Computed values

With r2SCAN+rVV10, we obtain for the band of the As-H stretch of AsH2 bonded to Si (2 modes per cell) at the reacting site after the step AsH3(g) → AsH2* + H* (at the two atoms of one dimer (bare Si and bare Si)) on clean Si(001)-(2×1) surface (2.4 nm² surface cell) (remark: the product may have lower forms) an ω_harm (intensity-weighted mean) of 2138 1/cm, a band position with Morse anharmonic correction of 2057 1/cm and a harmonic band position after H → D exchange of 1522 1/cm.